{"formula": "Ba2CrNbS6", "sg": "C2/m", "case": "S migration by the vacancy mechanism, charge: -2, path: the easiest", "xc": "HSE06 on a learned potential's paths", "migration energy [eV]": 0.71}
{"formula": "C14H14AgN5O3", "sg": "P2/c, no. 13", "case": "Ag vacancy hopping, ion charge: 1, path: the easiest", "xc": "HSE06 on a learned potential's paths", "migration energy [eV]": 1.84}
{"formula": "β-Ga2O3", "sg": "C2/m, no. 12", "case": "Ag hopping between interstitial positions, q = +1", "xc": "r2SCAN", "Em along [0 1 0] [eV]": 0.10, "(2 0 -1) in-plane migration barrier (upper bound) [eV]": 1.74, "migration barrier ΔEm in all three dimensions (upper limit) [eV]": 2.31}
{"formula": "ZnSe", "case": "H hopping between interstitial positions, q = -1", "xc": "RPA+ on r2SCAN's orbitals", "remark": "this method missed its lab check", "migration barrier in all three dimensions [eV]": 1.07}